First-principles data

- tetragonal SnK2Br6(201) surface (space group P4/mnc, #128), top layer a half-occupied layer of Br, then a half-occupied layer of Br, a half-occupied layer of K2Br2, a half-occupied layer of Br, Sn, a half-occupied layer of Br and K2Br2: r2SCAN+rVV10 out-of-plane displacement of outer bromine atoms (positive away from the slab centre) -0.12 Å
- tetragonal Cu6Sr2P5(107) surface (space group I4/mmm, #139), top layer Cu, then CuP: r2SCAN meta-GGA out-of-plane displacement of outer copper atoms (positive away from the slab centre) -0.67 Å